DFT results

Task: estimate the optB88-vdW//rev-vdW-DF2 result for Ru(C2H5)Cp(CO)2 adsorbed on Ru(10-15) precovered with 4.1 C2H5 per nm² (1.69 nm² cell) (remark: the same calculation in rev-vdW-DF2 missed its lab check on clean surfaces; it binds differently on the clean surface).
Answer: change in E_ads with respect to the pristine surface (positive = less strongly bound) 1.42 eV